First-principles data

With SevenNet-l3i5 (machine-learned potential), we obtain for YIn5O9 in Cm (remark: doubtful: the cell and its end members may not have kept one structure) a mixing energy relative to Y2O3 and In2O3 in the C2/m structure of 1.473 meV atom⁻¹.
Calculations on Y4In2O9 in Cm with r²SCAN+rVV10 (remark: doubtful: it includes the strain energy of another functional's geometry) yield a mixing energy relative to Y2O3 and In2O3 in the C2/m structure of 35.37 meV atom⁻¹.